Q: What does r2SCAN meta-GGA give for NbS (P-6m2) (+2% biaxial strain in the (10-10) plane, other dimensions held)?
A: The nearest-neighbor distance averaged over all atoms is 2.555 Å, the min. S–1NN distance is 2.555 Å and the first-shell S bond distance (max.) is 2.565 Å.

Q: What does r2SCAN meta-GGA give for tetragonal Al4MgAgLa (P4/mmm, #123) (lattice parameters set to LaAgMgIn4 values)?
A: The nearest-neighbor distance averaged over all atoms is 2.981 Å and the ⟨dNN⟩ (Al site, 11-fold coordination) is 3.248 Å.

Task: estimate the r2SCAN meta-GGA result for monoclinic ordered BeZnTe0.5Se1.5 (Pm, #6) ((100) in-plane biaxial strain of +2%, no out-of-plane cell relaxation).
Answer: nearest-neighbor distance averaged over all atoms 2.366 Å, min. Se–1NN distance 2.274 Å and first-shell Se bond distance (max.) 2.526 Å

Q: What does DFT (PBEsol) give for In2Ga5P3As4 (R3m) (on the lattice of In2Al5P3As4)?
A: The nearest-neighbor distance averaged over all atoms is 2.441 Å and the ⟨dNN⟩ (Ga site, 4-fold coordination) is 2.443 Å.

Q: What does r2SCAN meta-GGA give for monoclinic Al2Mo (P2/m, #10) (lattice parameters set to TiAl2 values)?
A: The nearest-neighbor distance averaged over all atoms is 2.658 Å and the ⟨dNN⟩ (Mo site, 12-fold coordination) is 2.830 Å.

Task: estimate the HSE06 hybrid DFT result for monoclinic HgCu2SiS4 (Pc, #7) (+3% [001]/[010] shear strain).
Answer: nearest-neighbor distance averaged over all atoms 2.235 Å, min. Hg–1NN distance 2.529 Å and first-shell Hg bond distance (max.) 2.563 Å

Task: estimate the r2SCAN meta-GGA result for hexagonal AlMo2VC2 (P63/mmc, #194) (lattice parameters set to TiMo2AlC2 values).
Answer: nearest-neighbor distance averaged over all atoms 2.230 Å and ⟨dNN⟩ (V site, 6-fold coordination) 2.112 Å

Q: What does HSE06 hybrid DFT give for CsYIn2Br6 (R3) (on the lattice of CsLaIn2Br6)?
A: The nearest-neighbor distance averaged over all atoms is 2.988 Å and the ⟨dNN⟩ (Y site, 6-fold coordination) is 2.821 Å.

Task: estimate the r2SCAN meta-GGA result for WP2 (C2/m) (+3.6% shear strain between [100] and [010]).
Answer: nearest-neighbor distance averaged over all atoms 2.375 Å, min. P–1NN distance 2.190 Å and first-shell P bond distance (max.) 2.786 Å

Q: What does DFT (PBEsol) give for monoclinic Si3C (C2/m, #12) ((001) in-plane biaxial strain of +1.5%, no out-of-plane cell relaxation)?
A: The nearest-neighbor distance averaged over all atoms is 1.980 Å and the min. Si–1NN distance is 2.009 Å.

Task: estimate the DFT (PBEsol) result for cubic AuCuDy2 (Fm-3m, #225) (+4.5% [110]/[001] shear strain).
Answer: nearest-neighbor distance averaged over all atoms 2.960 Å, min. Au–1NN distance 2.971 Å and first-shell Au bond distance (max.) 3.085 Å

Q: What does HSE06 hybrid DFT give for Zn4S3Te (R3m) (-4.5% uniaxial strain along [0001], other dimensions held)?
A: The nearest-neighbor distance averaged over all atoms is 2.336 Å, the min. S–1NN distance is 2.282 Å and the first-shell S bond distance (max.) is 2.372 Å.

Task: estimate the r2SCAN meta-GGA result for tetragonal Ru2BaC2 (I4/mmm, #139) (lattice parameters set to BaFe2C2 values).
Answer: nearest-neighbor distance averaged over all atoms 2.239 Å and ⟨dNN⟩ (Ru site, 4-fold coordination) 2.038 Å

Q: What does r2SCAN meta-GGA give for cubic SnRhV (F-43m, #216) (lattice parameters set to TaRhSn values)?
A: The nearest-neighbor distance averaged over all atoms is 2.668 Å and the ⟨dNN⟩ (V site, 4-fold coordination) is 2.668 Å.

Q: What does HSE06 hybrid DFT give for alpha-GeTe (+0.75% [0001]/[1-100] shear strain)?
A: The nearest-neighbor distance averaged over all atoms is 2.808 Å, the min. Ge–1NN distance is 2.808 Å and the first-shell Ge bond distance (max.) is 3.289 Å.

Q: What does HSE06 hybrid DFT give for tetragonal In2Sr3O6 (I4/mmm, #139) (lattice parameters set to Sr3Ga2O6 values)?
A: The nearest-neighbor distance averaged over all atoms is 2.100 Å and the ⟨dNN⟩ (In site, 5-fold coordination) is 1.998 Å.

Task: estimate the r2SCAN meta-GGA result for tetragonal Al2InIr3 (P4/mmm, #123) (lattice parameters set to Ni3InAl2 values).
Answer: nearest-neighbor distance averaged over all atoms 2.520 Å and average distance from the Ir site to the atoms in its nearest-neighbour shell 2.693 Å

Q: What does r2SCAN meta-GGA give for hexagonal CuTa (P-6m2, #187) (lattice parameters set to TaAl values)?
A: The nearest-neighbor distance averaged over all atoms is 2.859 Å and the ⟨dNN⟩ (Cu site, 12-fold coordination) is 2.889 Å.

Task: estimate the r2SCAN meta-GGA result for trigonal ordered Sn0.125Si0.875 (P3m1, #156) (uniaxial strain ∥ [1-100]: -2.4%, transverse dimensions constant).
Answer: nearest-neighbor distance averaged over all atoms 2.368 Å, min. Si–1NN distance 2.339 Å and first-shell Si bond distance (max.) 2.583 Å

Q: What does r²SCAN+D3(BJ) give for rhombohedral GaAuSSe (R3m, #160) (lattice parameters set to InGaSSe values)?
A: The nearest-neighbor distance averaged over all atoms is 2.413 Å and the ⟨dNN⟩ (Au site, 4-fold coordination) is 2.412 Å.

Q: What does r2SCAN meta-GGA give for orthorhombic HfTiCN (Pmm2, #25) (lattice parameters set to TiNbCN values)?
A: The nearest-neighbor distance averaged over all atoms is 2.202 Å and the ⟨dNN⟩ (Hf site, 6-fold coordination) is 2.241 Å.

Q: What does r2SCAN meta-GGA give for trigonal AlIn5As2Sb4 (P3m1, #156) ((0001) in-plane biaxial strain of +2%, no out-of-plane cell relaxation)?
A: The nearest-neighbor distance averaged over all atoms is 2.735 Å, the min. Al–1NN distance is 2.463 Å and the first-shell Al bond distance (max.) is 2.717 Å.

Task: estimate the DFT (PBEsol) result for hexagonal Pd5Mn (P-62m, #189) (+6.75% [1-100]/[11-20] shear strain) (remark: not the ground state).
Answer: nearest-neighbor distance averaged over all atoms 2.649 Å, min. Mn–1NN distance 2.642 Å and first-shell Mn bond distance (max.) 2.836 Å

Task: estimate the r2SCAN meta-GGA result for tetragonal Fe3WSi2 (P4/mmm, #123) (uniaxial strain ∥ [100]: +1.5%, transverse dimensions constant).
Answer: nearest-neighbor distance averaged over all atoms 2.395 Å, min. Fe–1NN distance 2.338 Å and first-shell Fe bond distance (max.) 2.758 Å

Q: What does r2SCAN meta-GGA give for cubic CoMn2Ge (F-43m, #216) ((001) in-plane biaxial strain of -3%, no out-of-plane cell relaxation) (remark: doubtful: the run may have ended in a false, metastable or unconverged electronic or spin state)?
A: The nearest-neighbor distance averaged over all atoms is 2.526 Å.

Q: What does r2SCAN meta-GGA give for Nb5Cr (Cmmm) (-3.6% biaxial strain in the (010) plane, other dimensions held)?
A: The nearest-neighbor distance averaged over all atoms is 2.661 Å, the min. Cr–1NN distance is 2.616 Å and the first-shell Cr bond distance (max.) is 2.755 Å.

Task: estimate the r2SCAN meta-GGA result for MoPt (Pmma) (+1.2% shear strain between [010] and [001]).
Answer: nearest-neighbor distance averaged over all atoms 2.729 Å, min. Pt–1NN distance 2.729 Å and first-shell Pt bond distance (max.) 2.845 Å

Task: estimate the DFT (PBEsol) result for ErZnAsO (R-3m) (on the lattice of LaZnAsO).
Answer: nearest-neighbor distance averaged over all atoms 2.345 Å and ⟨dNN⟩ (Er site, 4-fold coordination) 2.342 Å

Q: What does r2SCAN meta-GGA give for Z-phase TaCrN (P4/nmm) (+1% biaxial strain in the (100) plane, other dimensions held)?
A: The nearest-neighbor distance averaged over all atoms is 2.115 Å, the min. N–1NN distance is 2.094 Å and the first-shell N bond distance (max.) is 2.346 Å.

Q: What does DFT (PBEsol) give for tetragonal TiGeO4 (I-4m2, #119) ((001) in-plane biaxial strain of +2.4%, no out-of-plane cell relaxation)?
A: The nearest-neighbor distance averaged over all atoms is 1.924 Å, the min. Ti–1NN distance is 1.966 Å and the first-shell Ti bond distance (max.) is 1.998 Å.

Q: What does HSE06 hybrid DFT give for hexagonal MnCd2S3 (P63mc, #186) ((11-20) in-plane biaxial strain of +3%, no out-of-plane cell relaxation) (remark: not the ground state)?
A: The nearest-neighbor distance averaged over all atoms is 2.545 Å, the min. Cd–1NN distance is 2.579 Å and the first-shell Cd bond distance (max.) is 2.609 Å.

Q: What does r2SCAN meta-GGA give for tetragonal CdSb2 (I4122, #98) ((110) in-plane biaxial strain of +1.5%, no out-of-plane cell relaxation)?
A: The nearest-neighbor distance averaged over all atoms is 2.875 Å, the min. Cd–1NN distance is 2.946 Å and the first-shell Cd bond distance (max.) is 2.957 Å.